| formula | symmetry | theory | result |
|---|---|---|---|
| TlDySe2 | R-3m | HSE06 | Young's modulus calculated with HSE06 62 GPa; shear modulus calculated with the HSE06 hybrid functional 25 GPa; modulus of volume elasticity 41.5 GPa |
| ZrTi3 | P63/mmc | r2SCAN | calculated density 5.17 g/cc; energy relative to the most stable decomposition products 45 meV/atom; cohesive energy (E_coh) 4.89 eV per atom; density of states at the Fermi level 1.00 per eV per atom |
| orthorhombic CsDy2Cu3S5 | #63 | r2SCAN+rVV10 | ΔE_f -1.48 eV per atom |
| ScSbTe3 | R3m | HSE06 | calculated minimum direct band gap 1.01 eV |